Computed values

- Ag in Fm-3m, Bi migration by the vacancy mechanism, on Ag's site, paired with a vacancy of Ag: optB86b-vdW on r2SCAN geometries (remark: the same calculation in r2SCAN missed its lab check on differences between solutes) E$_a$ for diffusion, equilibrium c$_v$ 1.39 eV, Q at fixed vacancy concentration 0.44 eV
- amorphous In-Zn oxide (In:Zn = 1:5), O atom (bonded to 2 In and 2 Zn; 2.97 Å from the defect) at an O vacancy holding two H (charge 0; as two H on metals; the missing O was bonded to 4 Zn; nearest metals Zn at 1.7 Å, Zn at 2.0 Å, Zn at 2.1 Å, Zn at 2.6 Å and In at 3.1 Å): LAK on r2SCAN geometries (remark: such values missed their lab check; a learned potential made the glass) ¹⁷O quadrupole coupling constant (C_Q) 2.44 MHz
- wurtzite AlN, arsenic-on-nitrogen substitution (AsN), spin magnetic moments of 2 and 1 μB in charge states +2 and +1, respectively: HISS (remark: the spin is unsure; such values missed their lab check) vertical photoluminescence energy for electron capture at charge +2 4.92 eV, E$_{abs}$ for electron photoemission to the conduction band from q = +1 (vertical) 6.42 eV, classical (Franck-Condon) emission energy for radiative hole capture at charge +1 0.20 eV, vertical photoionisation energy for hole release from charge state +2 1.70 eV
- oxygen vacancy (V_O) in the vicinity of the HfO$_2$/Ge(001) interface, 0.4 Å into the amorphous HfO2 from interface 1, the upper (001) face of Ge against HfO2, total charge 0, reaction: the O vacancy + H2 → 2 H on its cations: hybrid DFT (HSE06) (remark: one path at one site in one model; the bonds that change differ from those named; not checked against measurements) E$_{TS}$ − E$_{IS}$ 1.48 eV, reverse barrier 1.92 eV, energy of reaction (final minus initial state) -0.44 eV
- cubic Y2O3 in Ia-3, Sb on Y's site, on the Y site with 6 O neighbours at a mean 2.28 Å, net spin 0 μB at charge -2 and 1 μB at charge -3: DD-r2SCAN (remark: a lower electronic state was found; it has rearranged away from the named sites; one charge is never the lowest (negative U); such values missed their lab check) E$_{abs}$ for electron photoemission to the conduction band from q = -3 (vertical) 2.75 eV
- H interstitial in an amorphous In-W mixed oxide (In:W = 14:1 by moles of metal), simulation cell of 156 atoms, sample ID 6: DFT (r2SCAN) (remark: a learned potential made the glass; not checked against measurements; the RPA puts such levels lower in energy) (+1/-1) CTL below the CBM (minimum-energy site for each charge, hydridic H only at -1) -1.42 eV
- stibnite Sb$_2$S$_3$, silver-on-antimony substitution (AgSb), 4c Wyckoff site, 6 S neighbors, mean distance 2.84 Å: r2SCAN+rVV10 with HSE06 band edges (remark: a charge may not be stable) ZPL position for electron capture by a center of charge -1 1.22 eV
- subsurface oxygen occupying an interstitial position in Si-terminated ZrSi$_2$(021), axes c < a < b, the most weakly bound atom of an adsorbed layer of 4.9 O atoms/nm² (3 per cell), with the others left on the surface, most stable site up to 2.58 Å deep: rev-vdW-DF2 height h of O above the top atoms of the bare surface -2.77 Å, O–Si nearest-neighbour distance 1.67 Å, O–Zr nearest-neighbour distance 2.16 Å, nearest-neighbor O–O distance between this atom and the rest of the layer 3.79 Å, Bader effective charge of O -1.51 e
- amorphous multicomponent oxide with In, Ga and Zn cations in a mole ratio of 5:1:6, O atom (bonded to 1 In and 3 Zn; 3.03 Å from the defect) at interstitial H (charge -1; as a hydroxyl; nearest metals Zn at 2.3 Å, Zn at 2.6 Å, In at 2.7 Å, In at 2.9 Å and In at 2.9 Å): DFT (r2SCAN) (remark: not checked against measurements; a learned potential made the glass; it may ionize in a larger cell; metals trap two of the electrons, and in HSE06 such forms are almost never as stable as charge +1; includes a lasting rearrangement of the glass; without the cell's charged background, about 0.2 eV higher per unit of positive charge; with the core hole its sign may differ) O 1s binding energy shift without final-state effects, relative to the O average in the defect-free film 0.28 eV, O 1s binding energy shift in the initial-state approximation, relative to the same atom without the defect 0.06 eV
- ferroelectric orthorhombic HfO$_2$, nitrogen–nitrogen complex (NO–NO), minimum-energy configuration at every charge state: DD-r2SCAN (remark: the spin is unsure; a doubtful electronic state; not checked against measurements) (2+/+) double donor level above the valence band 2.58 eV, ∂(ε(+2/+1) − E$_{VBM}$)/∂P -9 meV/GPa, pressure coefficient of the depth of the (+2/+1) charge transition level below the conduction band edge 21 meV/GPa
- amorphous In-Ga-Zn oxide (In:Ga:Zn = 1:3:2), 36 Ga atoms, defect-free, quenched sample 8: DFT (r2SCAN) (remark: not checked against measurements; a learned potential made the glass) mean initial-state Ga 1s BE shift of the 29 atoms with 4 O nearest neighbors (vs. the overall Ga mean) 0.02 eV, mean initial-state Ga 1s BE shift of the 7 atoms with 5 O nearest neighbors (vs. the overall Ga mean) -0.07 eV
- HO$_2$⁻ cleavage of the Si–N bond in Si(NH$_2$)$_2$(OH)–NH$_2$ (Si3N4 cluster model) in aqueous solution, without O–O bond scission, with 3 extra explicit water molecules and 1 M etchant, via an associative route: r2SCAN-D4/SMD//B3LYP-D4 (remark: this method missed its lab check; ωB97M-V's Si-N barriers are far below those from measured etch rates) ΔG‡(25 °C, largest rise from reactants or any earlier minimum) 39.2 kJ/mol, per-bond log10 TST rate (rate in s⁻¹) for 1 M etchant at T = 25 °C 5.9
- gas-phase abstraction Cu(Me-amd) + H → Cu(CH$_3$NC(CH$_2$)NCH$_3$) + H$_2$, Me-amd: N,N'-dimethylacetamidinate: ωB97X-D3(BJ) length of the reacting C–H bond in the first reactant 1.10 Å, C–H Mayer bond order in the first reactant (reacting bond) 0.94, Cu partial charge in the first reactant (Hirshfeld scheme) 0.38 e, C Hirshfeld charge (reaction site, first reactant) -0.11 e
- wurtzite ZnO, tin–aluminum complex (SnZn–AlZn), charge +1, Cs symmetry, local vibrational mode: the 7th highest of 7, in a phonon gap: DFT (r2SCAN) (remark: its lab check passed, but had no case like this; the structure may be metastable in r2SCAN) harmonic vibrational wavenumber 309 cm⁻¹, ω$_{harm}$ (¹⁶O→¹⁸O, one O at 1.79 Å from defect Al) 305 cm⁻¹
- IrCl(CO)$_3$(a) → Ir(CO)$_3$(a) + Cl(a) on the Ir(111) surface with a preadsorbed zinc density of 15.5 atoms/nm², slab cell with a surface area of 1.03 nm²: rev-vdW-DF2 (remark: DFT didn't follow the whole path) Ir-Cl bond length in the transition state (breaking bond) 2.51 Å, ν‡ (magnitude of the imaginary frequency, fixed slab) 24 cm⁻¹, Bader charge on the adsorbate in the transition state (net) -0.58 e, ZPE difference between transition state and initial state -0.01 eV
- the reaction SiH3CH3* → SiH2CH3* + H* on Si-terminated PtSi(011) (axes b < a < c) precovered with 15.8 Si per nm², 1.58 nm² cell: harmonic transition-state theory on RPBE//rev-vdW-DF2 (remark: the surface itself rearranges; the search may have missed a lower arrangement of the layer; the reactant is unbound in this method, so this means little) log10 of the forward rate coefficient in s⁻¹ at 200 °C 3.2, log10 of the forward rate coefficient in s⁻¹ at 300 °C 4.7, log10 of the forward rate coefficient in s⁻¹ at 400 °C 5.8
- interstitial Fe impurity in hydrogenated silicon carbonitride dielectric (amorphous SiCN:H, [H] = 39 at.%), lowest-energy site per supercell, averaged over supercells: DD-PBE0 on r2SCAN geometries (remark: not checked against measurements; the glass is a bond-switching model) (2+/0) transition level above the valence band 2.23 eV, (0/−) acceptor level above the valence band 4.14 eV
- 2H-MoS2 in P63/mmc, Ti on Mo's site next to interstitial H, 2H polytype, at the measured lattice, charge -1, Cs symmetry, local vibrational mode: the 2nd highest of 3, a bend or wag of H across its bond to S: DFT (PBEsol) (remark: the structure may be metastable in r2SCAN) harmonic vibrational wavenumber 558 cm⁻¹
- bare Mo(110), band of the symmetric Si-F stretch of F bonded to Mo and Si (one mode per cell) at the reacting site before the step F* + SiF3* → SiF4 (earlier: SiF4 dissociates at its bond to F), 1.1 nm² cell: rev-vdW-DF2 average length of the stretching bonds 1.691 Å
- HfO2 on Si(001), Si atom (bonded to 1 F at 1.61 Å and 3 Si at 2.34 to 2.40 Å; bonded to the added F; 0.7 Å into the Si from the interface) at a Si dangling bond (backed by three Si) with added F (charge 0; 0.1 Å into the amorphous HfO2 from the interface) in a stack: HSE06 ΔSCF (remark: atoms' shifts narrowly missed their lab check; one small model of the interface; the frozen core made Si's shifts 12% too large in test molecules) Si 2p binding energy shift with respect to the same atom without the defect 1.10 eV
- amorphous multicomponent oxide with In, Ga and Zn cations in a mole ratio of 3:2:1, O atom (of those within 4 Å) whose 1s level changes most at an O vacancy holding one H (charge -1; with two electrons trapped on metals): LAK ΔSCF on r2SCAN geometries (remark: not checked against measurements; a learned potential made the glass; without the cell's charged background, about 0.2 eV higher per unit of positive charge; most sites may ionize in a larger cell; some sites include a lasting rearrangement of the glass; most sites are probably less stable than at charge +1) O 1s core-level binding energy shift relative to the O average in the defect-free film, averaged over the 3 sites bonded to 3 In and 1 Zn -0.22 eV, mean O 1s core-level binding-energy shift over the 5 sites bonded to 1 In, 1 Ga and 1 Zn (relative to the O mean in the defect-free film) -0.44 eV
- first intermediate of Si-N bond rupture in Si(NH$_2$)$_2$(OH)-NHSiH$_3$ (cluster representation of silicon nitride) by F⁻ in water, 4 further explicit waters, etchant at 1 mol/L, associative path; at this point: adduct: ωB97M-V/SMD//B3LYP-D4 Si(central)–N(leaving) Wiberg index 0.73, charge of the central Si in Knizia's intrinsic atomic orbital scheme 1.78 e, q$_{IAO}$(leaving N) -1.18 e, Wiberg bond order of the new Si–F bond 0.39
- W(110)-(2×1)-O (θ = 1/2, 3-fold hollow sites), Cl atom (bonded to 3 W of the surface) of reacted HfCl4 (split into Cl3Hf (on O and W) and Cl (on W)), 0.88 nm⁻² coverage: RPBE ΔSCF on r2SCAN+rVV10 geometries (remark: not checked against measurements; other products may be lower) BE(Cl 2p3/2) + Φ(adsorbate-free surface) − BE(Cl 2p3/2, Cl bonded to Hf in HfCl$_4$ gas) -1.84 eV
- clean β-Ga$_2$O$_3$(010), ligand transfer O* + NbCl5 → O-NbCl4* + Cl*, which hands Cl to a top Ga atom (originally bonded to 3 O), 1.37 nm² slab cell: RPBE//r2SCAN+rVV10 (remark: not checked against measurements; includes a rearrangement of the surface; the surface is metastable, as it has a lower form) E(product) − E(separated reactants) -2.20 eV
- MgO in Fm-3m, cobalt-on-magnesium substitution (CoMg), charge 0, spin 3/2, about D2h symmetry, nucleus: O with 5 Mg at 2.09 to 2.10 Å and 1 Co at 2.12 Å, 2.12 Å from the atom with the most spin, mean of 2 alike: hybrid DFT (HSE06) Fermi contact hyperfine coupling a$_{iso}$ of ¹⁷O -11.3 MHz, ¹⁷O anisotropic hfi parameter (A∥ − a)/2 -2.50 MHz, ¹⁷O nuclear quadrupole coupling e²Qq/h -1.11 MHz, η$_Q$ 0.54, net unpaired spin inside the atomic Voronoi polyhedron 0.047 electrons, s-orbital spin population in the atom's PAW sphere 0.004 electrons
- bulk InAs (F-43m) in which 1.56% of the indium sites are occupied by scandium (impurity density 2.8×10²⁰ cm⁻³), non-SOC calculation, ordered array of charge-neutral dopants, undoped r2SCAN+rVV10 cell parameters: LAK on r2SCAN geometries (remark: not checked against measurements) ratio of free-carrier concentration in the host bands to dopant concentration 0.00
- solid Cd2(C12H28NP2Se2)2(Me)2 (C12H28NP2Se2 has SMILES CC(C)P(=[Se])(N=P([Se-])(C(C)C)C(C)C)C(C)C), P-1 molecular crystal with 1 formula unit in the primitive unit cell: r2SCAN-D4//rev-vdW-DF2 (remark: the same calculation in rev-vdW-DF2 missed its lab check on differences between like compounds; melting and decomposition are ignored; this method overstates metal-organics' vapor pressures, on average over tenfold) log₁₀[p$_{vap}$(25 °C)/Pa] -5.6, log₁₀[p$_{vap}$(150 °C)/Pa] 1.3, log₁₀[p$_{vap}$(200 °C)/Pa] 3.1, log₁₀[p$_{vap}$(250 °C)/Pa] 4.5, sublimation temperature at 1 Torr vapor pressure 444 K
- reaction Ti(C6H6)* → Ti(cyclo[CCHCHCHCHCH])* + H* on Si/Ti-terminated Ti5Si3(0001): harmonic transition-state theory on optB88-vdW//rev-vdW-DF2 (remark: the same calculation in rev-vdW-DF2 missed its lab check on barriers; the program warned about an electronic state) log10 of the forward rate coefficient in s⁻¹ at 200 °C 5.7, log10 of the forward rate coefficient in s⁻¹ at 300 °C 7.1, log10 of the forward rate coefficient in s⁻¹ at 400 °C 8.0, log10 of the reverse rate coefficient in s⁻¹ per surface site at 300 °C, for unit coverages of the reacting species 0.8
- ZnF$_2$(110) with a single extra ZnF$_2$ formula unit, ligand transfer F* + BCl3 → Cl* + BFCl2, which hands Cl to the added Zn atom (originally bonded to 5 F), 1.65 nm² slab cell: RPBE//r2SCAN+rVV10 (remark: not checked against measurements; the product has a lower form) energy of reaction between the separated reactants and the separated products -1.13 eV, desorption energy (E$_{des}$) of the gas-phase product -0.26 eV
- SiH$_2$Cl$_2$ adsorbed on the N(CH$_3$)$_2$-precovered Si-terminated Mo$_3$Si(110) surface (3.7 N(CH$_3$)$_2$/nm²), slab cell with a surface area of 1.35 nm²: rev-vdW-DF2 (remark: this method missed its lab check on clean surfaces; the layer rearranges into a higher form than its reference, and a lower one may exist; an adsorbed state may be short-lived; the search may have missed a lower arrangement of the layer) adsorption energy difference from the bare surface (positive if weaker) 0.36 eV
- Pt(111)/w-Al$_{0.67}$Sc$_{0.33}$N(0001)/Pt(111) capacitor in short circuit, 8 cation planes thick, ordered alloy with zigzag chains of the rarer cation, fcc Pt strained to fit the film, single domain, with In in place of all the outermost cations at its top interface, polarized toward the top interface: RPBE on r2SCAN+rVV10 geometries (remark: not checked against measurements; a band edge is near the Fermi level in r2SCAN+rVV10, so carriers may spill into the film) electric field across the film thickness (negative when opposing the polarisation) 6.9 MV/cm
- pristine tantalum (110) substrate, reacted W(CO)6 (split into C5O5W (on Ta) and CO (on Ta)), 0.81 nm⁻² coverage: r2SCAN on r2SCAN+rVV10 geometries (remark: other products may be lower) work function of the adsorbate-covered surface 5.06 eV